Calculated properties

Co3Si6H (space group #166)
functional: r2SCAN
E_f: -0.25 eV atom⁻¹

monolayer In2Se3-up stacked on monolayer GaS
functional: HSE06 with r2SCAN's spin-orbit shift
calculated band gap Eg of the bottom layer: 3.30 eV
calculated band gap Eg of the top layer: 1.50 eV

CdSe(0001) contacted by Lu
functional: r2SCAN with HSE06 band edges
remark: this method failed a lab check: a barrier's change between two contacts on one III–V crystal; this method failed a lab check: a barrier's change between two nitrides or other such compounds on Si or Ge
electron injection barrier: -0.420 eV
hole injection barrier: 1.83 eV

Pnma BaCO3(001) on R-3m AgScO2(0001)
functional: r2SCAN+rVV10 with HSE06 band edges
valence band offset (film relative to the substrate): -1.46 eV
conduction band offset (film relative to the substrate): 1.29 eV